Relaxed structures from a DFT study of interstitial H near the interface of nitrided SiO2 on 4H-SiC(11-20)

They can include metastable forms and reference structures, such as a clean host or a free molecule. Learned potentials proposed many of the starting structures, and made any amorphous part.

A periodic cell (C68H5N12O60Si107, net moment 1 μB), relaxed in r2SCAN:
252
Lattice="10.6618 0 0 0 10.0772 0 0.2082 1.0451 27.3764" pbc="T T T"
Si 2.626 0.173 0.588
C 2.715 2.134 0.551
Si 0.94 2.885 0.627
Si 8.006 0.406 0.715
Si 9.943 5.39 0.673
Si 6.187 7.821 0.699
C 6.292 9.695 0.688
Si 6.259 2.859 0.772
N 0.868 4.648 0.845
Si 4.578 5.291 0.767
Si 0.926 7.845 0.762
N 0.996 9.609 0.839
N 7.845 2.156 0.897
N 6.202 4.611 0.886
N 4.612 7.043 0.895
N 9.999 7.141 0.884
C 0.032 2.133 2.123
C 8.925 4.673 2.114
C 7.194 7.178 2.139
C 3.608 9.665 2.118
C 8.952 9.706 2.143
Si 0.065 0.244 2.159
Si 5.365 0.269 2.187
C 5.338 2.152 2.234
Si 3.573 2.75 2.192
Si 8.902 2.783 2.165
C 3.573 4.647 2.21
Si 1.81 5.278 2.196
Si 7.154 5.29 2.187
C 1.863 7.159 2.212
Si 3.634 7.758 2.197
Si 8.969 7.805 2.165
Si 2.709 0.225 3.701
Si 8.059 0.255 3.719
C 2.684 2.124 3.718
C 8.054 2.158 3.739
Si 0.909 2.758 3.715
C 0.924 4.651 3.741
C 6.274 4.667 3.748
Si 9.811 5.29 3.717
C 9.819 7.191 3.732
Si 0.945 7.8 3.745
Si 6.286 7.806 3.718
C 0.928 9.693 3.73
C 6.275 9.698 3.715
Si 6.261 2.774 3.752
Si 4.484 5.281 3.753
C 4.505 7.182 3.755
Si 0.049 0.246 5.273
Si 5.383 0.246 5.259
C 0.041 2.141 5.27
C 5.371 2.141 5.277
Si 3.59 2.757 5.266
Si 8.929 2.771 5.279
C 3.593 4.647 5.282
C 8.929 4.66 5.266
Si 1.816 5.28 5.279
Si 7.153 5.291 5.279
C 1.828 7.178 5.281
C 7.162 7.185 5.259
Si 3.606 7.803 5.279
Si 8.936 7.809 5.264
C 3.603 9.692 5.254
C 8.933 9.697 5.26
C 2.708 2.14 6.814
C 8.039 2.151 6.818
Si 0.932 2.765 6.812
Si 6.26 2.77 6.812
C 0.932 4.654 6.821
C 6.263 4.655 6.816
Si 4.485 5.283 6.818
Si 9.82 5.293 6.81
C 4.486 7.18 6.817
C 9.82 7.185 6.795
Si 0.934 7.804 6.816
Si 6.263 7.806 6.792
C 0.938 9.693 6.817
C 6.266 9.697 6.8
Si 2.711 10.323 6.804
Si 8.046 10.336 6.797
C 5.373 2.148 8.346
Si 7.154 5.285 8.348
C 7.148 7.173 8.316
Si 8.92 7.822 8.321
C 3.596 9.694 8.348
C 8.943 9.713 8.327
Si 5.369 10.334 8.334
C 10.712 2.143 8.359
Si 3.598 2.765 8.358
Si 8.932 2.77 8.359
C 3.599 4.652 8.358
C 8.934 4.657 8.357
Si 1.822 5.283 8.36
C 1.82 7.178 8.354
Si 3.593 7.804 8.351
Si 10.716 10.328 8.36
C 9.854 7.16 9.84
Si 6.253 7.819 9.842
C 2.714 2.136 9.913
C 8.039 2.159 9.901
Si 0.934 2.755 9.905
Si 6.262 2.771 9.883
C 0.938 4.645 9.904
C 6.271 4.657 9.894
Si 4.493 5.286 9.893
Si 9.823 5.276 9.904
C 4.48 7.182 9.886
Si 0.956 7.798 9.905
C 0.943 9.685 9.921
C 6.251 9.71 9.864
Si 2.723 10.316 9.906
Si 8.037 10.335 9.864
Si 8.638 8.022 10.906
C 5.388 2.15 11.424
C 10.714 2.125 11.449
C 3.624 4.655 11.439
Si 1.836 5.259 11.443
Si 7.154 5.279 11.436
C 1.844 7.169 11.442
C 7.103 7.162 11.392
Si 3.634 7.795 11.448
C 8.939 9.758 11.436
Si 5.396 10.327 11.407
Si 8.927 2.747 11.465
Si 3.599 2.762 11.457
C 8.939 4.661 11.47
C 3.613 9.691 11.456
Si 10.731 10.303 11.481
H 9.675 7.522 12.295
C 6.303 9.686 12.946
C 2.686 2.127 13.046
C 8.029 2.118 13.047
Si 0.911 2.699 13.021
Si 6.262 2.763 12.981
C 0.963 4.591 13.001
C 6.277 4.651 13.017
Si 9.88 5.229 13.015
Si 4.495 5.282 13.001
C 4.576 7.165 13.013
Si 6.334 7.794 12.971
Si 2.724 10.324 13.012
Si 8.077 10.29 13.02
Si 1.085 7.774 13.054
C 0.968 9.66 13.091
C 10.047 7.078 13.223
N 10.586 1.983 14.333
N 5.245 2.131 14.264
N 3.518 4.61 14.325
N 2.096 7.086 14.296
N 7.354 7.122 14.252
Si 1.909 5.353 14.44
N 9.019 9.556 14.353
Si 5.367 10.446 14.374
Si 3.663 2.859 14.475
Si 7.255 5.363 14.465
Si 3.659 7.81 14.501
Si 8.945 7.801 14.532
C 3.675 9.675 14.489
Si 8.997 2.734 14.555
C 9.003 4.629 14.58
Si 10.611 10.311 14.57
H 3.166 10.027 15.397
O 6.366 10.086 15.583
O 0.916 5.163 15.744
H 8.421 2.21 15.812
O 6.467 4.941 15.813
O 9.568 7.072 15.878
O 4.285 7.325 15.919
O 3.159 2.512 16.003
Si 9.97 5.465 15.962
O 0.445 9.868 16.087
O 4.172 4.673 17.143
Si 5.757 5.04 17.243
Si 6.438 10.008 17.166
Si 3.356 3.306 17.422
O 9.554 4.957 17.441
Si 4.692 7.592 17.457
O 7.825 9.334 17.577
O 5.194 9.112 17.667
Si 0.549 9.957 17.719
O 6.457 1.41 17.76
O 5.873 6.544 17.81
O 0.403 1.432 18.12
O 1.922 3.558 18.095
O 6.431 3.983 18.253
O 1.981 9.429 18.255
O 4.249 2.477 18.501
O 3.455 7.336 18.463
O 10.113 9.125 18.59
Si 5.856 2.546 18.71
Si 0.971 2.632 19.024
Si 9.889 4.975 19.02
Si 8.553 9.255 19.012
O 0.437 6.022 19.314
Si 2.761 8.505 19.338
O 10.36 3.504 19.499
O 7.903 7.986 19.771
O 8.63 5.452 19.931
O 8.28 10.554 19.953
O 3.945 9.321 20.07
O 6.323 2.299 20.22
O 1.856 2.101 20.264
O 1.792 7.898 20.487
Si 0.667 6.777 20.735
Si 8.439 6.841 20.768
Si 7.222 1.178 20.967
O 9.905 7.391 21.225
Si 4.571 9.764 21.486
O 6.158 10.125 21.465
Si 2.366 1.809 21.754
O 3.764 1.024 21.878
O 1.046 5.705 21.895
O 7.464 6.62 22.028
O 8.07 1.947 22.117
O 1.181 0.954 22.466
O 4.306 8.557 22.529
O 2.642 3.156 22.615
O 9.692 4.107 22.636
O 7.011 4.208 22.924
Si 8.336 3.268 23.028
Si 0.188 5.149 23.157
Si 6.843 5.783 23.285
O 5.306 6.289 23.555
Si 4.941 7.865 23.84
O 10.181 6.36 23.963
O 6.393 8.521 24.048
Si 1.024 10.831 24.064
Si 2.317 3.383 24.185
O 1.209 4.539 24.241
O 10.136 10.709 24.43
O 1.913 9.576 24.516
O 8.592 2.784 24.56
O 7.694 5.971 24.66
O 1.648 2.05 24.811
O 8.885 8.253 25.039
O 7.56 10.519 24.998
O 3.605 3.738 25.076
Si 9.098 6.654 25.106
O 4.01 8.213 25.131
Si 8.895 1.328 25.183
Si 7.431 8.93 25.187
Si 2.852 9.166 25.765
Si 4.038 3.994 26.609
O 9.535 6.119 26.57
O 6.902 8.4 26.613
O 3.39 10.489 26.606
O 9.165 1.316 26.77
O 5.591 3.477 26.819
H 0.403 3.62 26.769
O 4.104 5.623 26.833
O 1.886 8.366 26.789
H 5.962 11.086 27.174

A periodic cell (C68H5N12O60Si107, net moment 1 μB), relaxed in r2SCAN:
252
Lattice="10.6618 0 0 0 10.0772 0 0.2082 1.0451 27.3764" pbc="T T T"
Si 2.632 0.172 0.597
C 2.721 2.132 0.56
Si 0.946 2.883 0.633
Si 8.013 0.402 0.725
Si 9.948 5.388 0.679
Si 6.194 7.818 0.71
C 6.3 9.691 0.7
Si 6.265 2.855 0.78
N 0.873 4.645 0.85
Si 4.585 5.288 0.775
Si 0.932 7.843 0.77
N 1.002 9.607 0.849
N 7.85 2.153 0.907
N 6.209 4.608 0.895
N 4.62 7.04 0.905
N 10.006 7.138 0.897
C 0.038 2.13 2.13
C 8.931 4.67 2.122
C 3.615 9.661 2.126
Si 0.072 0.241 2.169
Si 5.373 0.266 2.198
C 5.345 2.149 2.243
Si 3.58 2.747 2.2
Si 8.909 2.779 2.174
C 3.58 4.644 2.217
Si 1.816 5.275 2.2
Si 7.161 5.286 2.196
C 1.871 7.156 2.218
C 7.201 7.174 2.151
Si 3.642 7.755 2.207
Si 8.976 7.801 2.179
C 8.959 9.703 2.156
Si 2.716 0.221 3.709
Si 8.066 0.251 3.733
C 2.691 2.12 3.725
C 8.061 2.153 3.748
Si 0.916 2.754 3.72
C 0.932 4.647 3.745
Si 9.819 5.285 3.725
C 9.827 7.186 3.747
Si 6.295 7.801 3.731
C 0.935 9.689 3.738
C 6.283 9.693 3.727
Si 6.268 2.769 3.761
C 6.282 4.663 3.757
Si 4.491 5.276 3.76
C 4.514 7.178 3.765
Si 0.954 7.796 3.753
Si 0.058 0.242 5.281
Si 5.391 0.242 5.271
C 0.047 2.136 5.274
C 5.378 2.137 5.287
Si 3.597 2.753 5.274
Si 8.936 2.764 5.288
C 3.601 4.643 5.288
C 8.936 4.654 5.272
Si 1.823 5.275 5.282
Si 7.161 5.285 5.289
C 1.838 7.173 5.286
C 7.172 7.18 5.275
Si 3.617 7.799 5.289
Si 8.946 7.803 5.283
C 3.611 9.688 5.264
C 8.942 9.691 5.276
C 2.714 2.135 6.82
C 8.046 2.141 6.827
Si 0.937 2.759 6.816
Si 6.268 2.764 6.823
C 0.938 4.648 6.819
C 6.272 4.653 6.826
Si 4.495 5.279 6.824
Si 9.826 5.282 6.818
C 4.501 7.176 6.827
C 9.833 7.177 6.819
Si 0.948 7.798 6.82
Si 6.277 7.802 6.812
C 0.944 9.687 6.825
C 6.274 9.69 6.812
Si 2.72 10.319 6.814
Si 8.052 10.324 6.816
C 7.167 7.177 8.346
Si 8.94 7.802 8.348
Si 5.386 10.322 8.349
C 5.379 2.139 8.355
C 10.71 2.132 8.356
Si 3.603 2.761 8.364
Si 8.935 2.762 8.368
C 3.606 4.65 8.36
C 8.938 4.651 8.36
Si 1.831 5.277 8.353
Si 7.163 5.283 8.361
C 1.837 7.174 8.352
Si 3.613 7.8 8.363
C 3.608 9.69 8.358
C 8.941 9.69 8.356
Si 10.717 10.319 8.368
C 2.714 2.134 9.913
C 8.04 2.135 9.908
Si 0.933 2.745 9.9
Si 6.264 2.766 9.891
C 0.948 4.623 9.877
C 6.268 4.654 9.896
Si 4.493 5.282 9.898
Si 9.83 5.274 9.915
C 4.508 7.18 9.903
C 9.833 7.185 9.884
Si 0.957 7.806 9.886
Si 6.284 7.802 9.884
C 0.947 9.691 9.921
C 6.277 9.69 9.88
Si 2.725 10.318 9.909
Si 8.053 10.321 9.897
C 10.704 2.129 11.444
C 5.382 2.151 11.424
C 8.9 4.622 11.448
C 3.615 4.66 11.437
Si 1.813 5.265 11.431
Si 7.142 5.284 11.438
H 10.729 6.005 11.449
C 1.854 7.189 11.417
C 7.174 7.183 11.416
Si 3.638 7.804 11.45
Si 8.956 7.812 11.426
C 8.937 9.699 11.443
Si 5.399 10.327 11.414
Si 8.914 2.739 11.464
Si 3.591 2.768 11.457
C 3.613 9.699 11.457
Si 10.717 10.311 11.477
Si 9.851 5.281 12.945
C 2.669 2.143 13.041
C 8.017 2.125 13.045
Si 0.892 2.713 13.018
Si 6.25 2.773 12.982
C 0.94 4.603 13.003
C 6.261 4.662 13.018
Si 4.477 5.291 12.998
C 4.553 7.174 13.017
C 9.884 7.185 12.967
Si 0.999 7.801 12.983
Si 6.317 7.798 12.976
C 6.292 9.693 12.954
Si 2.709 10.338 13.008
Si 8.068 10.301 13.014
C 0.952 9.683 13.083
N 2.015 7.107 14.245
N 10.572 2.002 14.331
N 5.225 2.143 14.26
N 3.494 4.628 14.318
N 7.318 7.139 14.279
Si 1.883 5.37 14.422
N 9.007 9.581 14.354
Si 5.348 10.457 14.374
Si 8.99 2.768 14.541
Si 3.643 2.875 14.472
C 8.996 4.67 14.547
Si 7.24 5.378 14.466
Si 3.591 7.822 14.482
Si 8.926 7.821 14.451
C 3.651 9.687 14.486
Si 10.598 10.33 14.57
H 3.141 10.043 15.391
O 6.351 10.114 15.585
O 0.917 5.162 15.741
H 8.409 2.273 15.808
O 6.458 4.928 15.809
O 9.637 7.112 15.756
Si 9.974 5.499 15.919
O 4.186 7.316 15.908
O 3.142 2.52 16
O 0.44 9.891 16.085
O 4.152 4.679 17.133
Si 5.736 5.045 17.231
Si 6.396 10.011 17.167
Si 3.332 3.317 17.418
O 9.53 5.051 17.411
Si 4.638 7.591 17.433
O 5.137 9.115 17.627
O 7.776 9.329 17.59
Si 0.531 9.968 17.719
O 6.413 1.406 17.78
O 5.84 6.56 17.772
O 0.385 1.441 18.125
O 1.897 3.574 18.085
O 6.406 3.993 18.252
O 1.956 9.435 18.269
O 4.218 2.497 18.511
O 3.422 7.331 18.464
O 10.081 9.139 18.576
Si 5.827 2.559 18.718
Si 0.939 2.657 19.015
Si 9.867 5.018 18.991
Si 8.526 9.274 19.014
O 0.427 6.041 19.314
Si 2.744 8.505 19.342
O 10.317 3.533 19.448
O 7.885 8.016 19.797
O 8.612 5.484 19.913
O 8.264 10.582 19.946
O 3.944 9.308 20.064
O 6.303 2.324 20.228
O 1.809 2.147 20.275
O 1.782 7.906 20.501
Si 0.656 6.783 20.74
Si 8.428 6.859 20.773
Si 7.205 1.199 20.966
O 9.897 7.398 21.233
Si 4.559 9.774 21.478
O 6.144 10.141 21.46
Si 2.347 1.827 21.749
O 3.743 1.035 21.843
O 1.035 5.705 21.895
O 7.46 6.624 22.036
O 8.056 1.956 22.122
O 1.173 0.964 22.471
O 4.301 8.579 22.537
O 2.643 3.162 22.623
O 9.685 4.108 22.641
O 7.004 4.214 22.939
Si 8.328 3.273 23.037
Si 0.181 5.15 23.16
Si 6.837 5.791 23.294
O 5.301 6.301 23.557
Si 4.939 7.879 23.841
O 10.175 6.361 23.968
O 6.393 8.529 24.054
Si 1.022 10.838 24.068
Si 2.315 3.388 24.192
O 1.205 4.543 24.244
O 10.134 10.714 24.437
O 1.912 9.583 24.521
O 8.588 2.786 24.567
O 7.687 5.98 24.67
O 1.646 2.056 24.818
O 8.886 8.257 25.045
O 7.559 10.523 25.013
O 3.603 3.742 25.084
Si 9.096 6.657 25.113
O 4.009 8.219 25.136
Si 8.895 1.331 25.192
Si 7.431 8.933 25.195
Si 2.852 9.171 25.769
Si 4.043 3.993 26.616
O 9.537 6.123 26.577
O 6.905 8.399 26.621
O 3.393 10.491 26.613
O 9.17 1.316 26.779
O 5.595 3.475 26.827
H 0.409 3.617 26.776
O 4.111 5.622 26.841
O 1.887 8.368 26.793
H 5.969 11.083 27.185

A periodic cell (C68H5N12O60Si107, charge +1), relaxed in r2SCAN:
252
Lattice="10.6618 0 0 0 10.0772 0 0.2082 1.0451 27.3764" pbc="T T T"
Si 2.632 0.171 0.589
C 2.722 2.132 0.558
Si 0.947 2.882 0.627
Si 8.014 0.402 0.717
Si 9.948 5.388 0.673
Si 6.194 7.818 0.703
C 6.3 9.691 0.698
Si 6.266 2.856 0.774
Si 4.585 5.288 0.77
Si 0.933 7.843 0.765
N 1.003 9.606 0.85
N 7.85 2.152 0.908
N 0.872 4.644 0.854
N 6.208 4.607 0.897
N 4.621 7.039 0.908
N 10.007 7.138 0.9
C 0.039 2.129 2.129
C 8.931 4.67 2.122
C 3.615 9.661 2.126
Si 0.071 0.24 2.162
Si 5.372 0.266 2.192
C 5.345 2.148 2.242
Si 3.58 2.745 2.192
Si 8.909 2.78 2.168
C 3.579 4.643 2.218
Si 1.817 5.275 2.198
Si 7.162 5.287 2.191
C 1.87 7.155 2.221
C 7.2 7.174 2.151
Si 3.641 7.755 2.203
Si 8.975 7.801 2.173
C 8.959 9.702 2.155
Si 2.717 0.219 3.702
Si 8.066 0.25 3.725
C 2.692 2.118 3.724
C 8.061 2.153 3.748
Si 0.916 2.752 3.711
Si 9.817 5.286 3.718
C 9.826 7.186 3.749
Si 0.953 7.794 3.748
Si 6.294 7.801 3.725
C 0.936 9.686 3.738
C 6.283 9.693 3.726
Si 6.269 2.769 3.754
C 0.93 4.645 3.751
C 6.281 4.663 3.758
Si 4.491 5.276 3.754
C 4.513 7.176 3.767
Si 0.057 0.236 5.272
Si 5.392 0.241 5.264
C 0.048 2.131 5.271
C 5.38 2.136 5.287
Si 3.599 2.75 5.264
Si 8.936 2.764 5.28
C 3.599 4.64 5.292
C 8.935 4.654 5.273
Si 1.824 5.273 5.278
Si 7.158 5.287 5.283
C 1.837 7.168 5.291
C 7.17 7.18 5.276
Si 3.616 7.797 5.285
Si 8.944 7.803 5.277
C 3.611 9.686 5.264
C 8.941 9.692 5.276
C 2.716 2.131 6.819
C 8.047 2.145 6.827
Si 0.943 2.752 6.793
Si 6.268 2.764 6.815
C 0.933 4.639 6.835
C 6.267 4.653 6.827
Si 4.491 5.279 6.818
Si 9.82 5.287 6.808
C 4.498 7.173 6.832
C 9.83 7.178 6.823
Si 0.945 7.788 6.818
Si 6.276 7.804 6.808
C 0.948 9.678 6.825
C 6.274 9.691 6.811
Si 2.723 10.312 6.807
Si 8.05 10.327 6.808
C 10.704 2.124 8.333
Si 3.616 2.756 8.349
Si 1.842 5.262 8.339
C 7.166 7.183 8.348
Si 8.935 7.814 8.345
Si 5.391 10.321 8.346
C 5.384 2.14 8.355
Si 8.923 2.767 8.364
C 3.602 4.644 8.373
C 8.932 4.658 8.355
Si 7.151 5.292 8.354
C 1.829 7.152 8.371
Si 3.616 7.793 8.367
C 3.61 9.684 8.358
C 8.937 9.697 8.355
Si 10.713 10.296 8.353
C 2.739 2.13 9.91
C 8.043 2.146 9.909
Si 0.96 2.561 9.852
Si 6.264 2.773 9.89
C 6.274 4.662 9.9
Si 4.504 5.293 9.902
Si 9.755 5.345 9.886
C 4.511 7.187 9.91
C 9.828 7.208 9.89
Si 0.954 7.806 9.897
Si 6.289 7.812 9.887
C 0.95 9.698 9.922
C 6.28 9.699 9.883
Si 2.743 10.299 9.909
Si 8.056 10.328 9.899
C 0.91 4.701 9.95
H 0.512 3.998 10.717
C 10.714 2.134 11.435
C 5.385 2.165 11.426
C 3.628 4.674 11.442
C 8.928 4.659 11.444
Si 7.146 5.301 11.445
C 1.858 7.218 11.428
C 7.178 7.196 11.421
Si 8.959 7.822 11.437
C 8.94 9.71 11.446
Si 5.409 10.339 11.419
Si 3.599 2.779 11.471
Si 8.911 2.757 11.46
Si 1.885 5.347 11.486
Si 3.648 7.822 11.459
C 3.621 9.712 11.463
Si 10.719 10.301 11.49
C 8.027 2.145 13.04
C 2.676 2.16 13.044
Si 0.906 2.734 13.025
Si 6.255 2.787 12.987
C 0.94 4.648 12.977
C 6.272 4.676 13.023
Si 4.493 5.308 13.015
Si 9.845 5.308 12.969
C 4.558 7.189 13.022
C 9.892 7.193 12.961
Si 0.998 7.813 12.994
Si 6.324 7.815 12.985
C 6.298 9.71 12.957
Si 8.073 10.316 13.021
Si 2.715 10.352 13.016
C 0.956 9.697 13.086
N 2.02 7.121 14.245
N 10.579 2.024 14.319
N 5.232 2.157 14.261
N 3.496 4.641 14.317
N 7.329 7.155 14.28
Si 1.889 5.388 14.432
N 9.016 9.598 14.351
Si 5.357 10.47 14.385
Si 8.996 2.787 14.544
Si 3.653 2.889 14.487
C 9.004 4.687 14.548
Si 7.245 5.396 14.479
Si 3.597 7.838 14.495
Si 8.939 7.837 14.451
C 3.656 9.704 14.49
Si 10.604 10.347 14.58
H 3.147 10.06 15.397
O 6.363 10.124 15.585
O 0.919 5.164 15.735
H 8.416 2.284 15.806
O 6.462 4.938 15.811
O 9.653 7.126 15.751
Si 9.98 5.515 15.933
O 4.191 7.324 15.909
O 3.146 2.531 16.003
O 0.451 9.908 16.083
O 4.158 4.685 17.127
Si 5.741 5.053 17.241
Si 6.403 10.022 17.173
Si 3.338 3.327 17.431
O 9.531 5.061 17.414
Si 4.642 7.601 17.44
O 5.138 9.128 17.617
O 7.781 9.337 17.59
Si 0.538 9.978 17.727
O 6.417 1.422 17.77
O 5.846 6.571 17.769
O 0.39 1.452 18.116
O 1.899 3.583 18.085
O 6.412 4.002 18.255
O 1.964 9.442 18.265
O 4.226 2.506 18.515
O 3.422 7.338 18.46
O 10.085 9.145 18.569
Si 5.836 2.567 18.725
Si 0.941 2.664 19.018
Si 9.867 5.024 19
Si 8.531 9.279 19.018
O 0.428 6.047 19.315
Si 2.747 8.511 19.346
O 10.315 3.537 19.444
O 7.888 8.018 19.793
O 8.61 5.49 19.915
O 8.27 10.588 19.945
O 3.953 9.309 20.061
O 6.313 2.326 20.23
O 1.811 2.147 20.271
O 1.782 7.914 20.5
Si 0.658 6.79 20.744
Si 8.428 6.865 20.777
Si 7.213 1.2 20.972
O 9.897 7.404 21.233
Si 4.565 9.776 21.479
O 6.151 10.142 21.459
Si 2.351 1.827 21.747
O 3.749 1.039 21.836
O 1.037 5.709 21.895
O 7.46 6.629 22.038
O 8.062 1.956 22.127
O 1.178 0.962 22.468
O 4.301 8.583 22.537
O 2.642 3.164 22.618
O 9.689 4.11 22.642
O 7.007 4.216 22.937
Si 8.332 3.276 23.038
Si 0.185 5.152 23.161
Si 6.837 5.792 23.293
O 5.301 6.302 23.558
Si 4.941 7.879 23.839
O 10.179 6.363 23.97
O 6.394 8.532 24.054
Si 1.023 10.838 24.064
Si 2.315 3.388 24.186
O 1.208 4.545 24.246
O 10.135 10.714 24.435
O 1.909 9.582 24.523
O 8.59 2.789 24.571
O 7.687 5.981 24.671
O 1.649 2.055 24.815
O 7.56 10.524 25.022
O 3.604 3.739 25.081
Si 9.096 6.658 25.109
O 4.013 8.219 25.137
O 8.889 8.258 25.051
Si 8.898 1.333 25.189
Si 7.433 8.934 25.193
Si 2.853 9.168 25.764
Si 4.044 3.993 26.608
O 9.535 6.121 26.577
O 6.906 8.396 26.621
O 3.394 10.488 26.614
O 9.176 1.319 26.779
O 5.596 3.474 26.827
H 0.407 3.617 26.773
O 4.109 5.62 26.843
O 1.893 8.365 26.797
H 5.97 11.082 27.182
